Simulation summary

thermal ALD of ZrSi2 on Si-terminated ZrSi2(021) (axes c < a < b) from Zr(CH3O)(MeCp)2(CH3), then SiH4, doses: 10 Pa for 2 s then 100 Pa for 10 s, with 5 s purges by a mean-field microkinetic model on optB88-vdW//rev-vdW-DF2 (worse than guessing on published processes) (remark: this model missed its lab check; the model has no sink for the precursor's carbon, so any that stays limits growth; no growth of ZrSi2, with solid SiC favoured; that may be false, as this functional puts deposition too far uphill) → net Si growth per cycle (100 °C) 0.00 atoms/nm², net Zr growth per cycle (100 °C) 0.00 atoms/nm², net Si growth per cycle (200 °C) 0.00 atoms/nm², net Zr growth per cycle (200 °C) 0.00 atoms/nm², net Si growth per cycle (300 °C) 0.00 atoms/nm², net Zr growth per cycle (300 °C) 0.00 atoms/nm²